DFT results

[GGA-PBEsol] Ti2Mo2Pt (I4/mmm): incompressibility = 220 GPa
[HSE] In₆Cu₃Hf₂La (C2/m, monoclinic): calculated energy gap = 0.00 eV
[vdW-DF3-opt1] MoNb₂Ta (Immm, orthorhombic): calculated energy gap = 0.00 eV
[rVV10] TlMoOCl₄ (C2, monoclinic), (100)-plane biaxial strain: +0.75%: net magnetization = 0.14 Bohr magnetons per atom
[DD-r²SCANH] ceria (CeO2) (Fm-3m), +1.5% biaxial strain in the (111) plane, other dimensions held: calculated energy gap = 3.14 eV; vs observed: unstrained CeO2 (Fm-3m): band gap 3.19 eV
[GGA-PBEsol] Al₃PtCu₂ (Cmmm, orthorhombic): Debye characteristic temperature from elastic data = 352.6 K
[MACE-MPA-0 (machine-learned potential)] AgPdYCa (F-43m, cubic): Hill-averaged shear modulus G_H = 23.08 GPa, Hill-averaged Young's modulus = 60.91 GPa, elastic stiffness constant C11 = 88.21 GPa, elastic stiffness constant C12 = 40.25 GPa, elastic stiffness constant C44 = 22.50 GPa, Poisson's ratio from the Hill-averaged bulk and shear moduli = 0.320
[HSE] ordered K₀.₇₅Rb₀.₂₅I (Cmmm, orthorhombic): calculated energy gap = 4.99 eV
[DFT-LDA] anti-CdI2-type tantalum hemicarbide, (11-20)-plane biaxial strain: -0.8% (remark: doubtful): average band velocity magnitude at E_F = 3.945 10⁵ m/s
[LDA+SOC] chi-Co₃W: near-Fermi-level density of states (DOS, window half-width ≈ 0.2 eV) = 0.924 states/eV per atom, largest local spin magnetic moment μ_spin = 0.236 Bohr magnetons, maximum absolute site-resolved orbital moment m_orb = 0.009 Bohr magnetons
[r²SCAN] In7PAs6 (R3m), +1% uniaxial strain along [11-20]: atomic volume = 28.2 Å³ per atom
[HSE] MgHgSe2 (I-42d), -2% uniaxial strain along [001]: calculated energy gap = 1.60 eV
[GGA-PBEsol] ordered Na₀.₅Li₀.₅AuPbTe₂ (P2, monoclinic) (remark: doubtful): static dielectric constant = 27.4
[GGA-PBEsol] AuBa₂O₂F (R-3m, rhombohedral): heat of formation = -2.37 eV per atom
[r²SCAN+SOC] RuW (Cmmm, orthorhombic): atomic volume = 14.8 Å³ per atom
[DFT-LDA] Ba2Au2In (Immm) (remark: doubtful: it includes the strain energy of another functional's geometry): heat of formation = -0.63 eV per atom
[HSE] ZnTiMg (P4/nmm, tetragonal): heat of formation = -0.08 eV per atom
[r²SCAN] Pb₈Si₇C (R3m, rhombohedral): atomic volume = 28.4 Å³ per atom
[r²SCAN] ZrTiTa2Ge2 (I4mm): atomic volume = 17.9 Å³ per atom
[DD-r²SCANH] Ba2Ta2O7 (Imma), +3.6% shear strain between [001] and [010]: calculated energy gap = 5.24 eV
[r²SCAN] ordered MgS₀.₅Se₀.₅ (P-4m2, tetragonal): calculated energy gap = 3.48 eV
[r²SCAN+D3(BJ)] ordered Hf₀.₅Zr₀.₅SeTe (C2/m, monoclinic), (100)-plane biaxial strain: -2.4%: longest Hf bond length in the first coordination shell = 2.856 Å, lattice strain perpendicular to the (100) planes = 1.076 %
[HSE] ordered IrPTe₀.₇₅S₀.₂₅ (R3, rhombohedral), (0001)-plane biaxial strain: -1.5%: calculated minimum direct band gap = 2.199 eV, strain energy E_s = 8.129 meV atom⁻¹, mean in-plane stress σ_∥ (positive = tensile) = -5.092 GPa
[rVV10] WAu₂S₄ (I-42m, tetragonal), using the Ag₂WS₄ cell parameters (remark: without LO-TO splitting): highest phonon wavenumber at q = 0 (without LO–TO splitting) = 414 cm⁻¹
[rev-vdW-DF2] ZnAg₃La₄ (P4/mmm, tetragonal): heat of formation = -0.30 eV per atom
[GGA-PBEsol] TiZrSi (Ima2, orthorhombic): minimum optical phonon frequency ω_min at the Γ point (imaginary modes negative) = 158.3 cm⁻¹, λ = 0.212, conduction-electron mean free path at room temperature = 7.908 nm
[r²SCAN+D3(BJ)] BiRb₂SbO₄ (C2, monoclinic): one-third of the trace of the high-frequency dielectric tensor = 3.676, isotropically averaged refractive index n(λ → ∞) = 1.917
[HSE12s+SOC] RhPt₃ (Pm-3m, cubic), at 4 GPa: calculated energy gap = 0.00 eV
[HSE] RhBa₃O₆ (C2/m, monoclinic) (remark: not the ground state): largest local spin magnetic moment μ_spin = 1.509 Bohr magnetons
[HSE] Al2InGa2As5 (Cm): calculated energy gap = 1.53 eV
[BLYP] zinc-blende cadmium selenide (F-43m, cubic), (110)-plane biaxial strain: -3% (remark: without LO-TO splitting): highest phonon wavenumber at q = 0 (without LO–TO splitting) = 157 cm⁻¹; vs observed: unstrained CdSe (zincblende, F-43m): zone-centre TO phonon 169 cm⁻¹ (300 K)
[r²SCAN+SOC] AgZnZr (P4/nmm, tetragonal): heat of formation = -0.12 eV per atom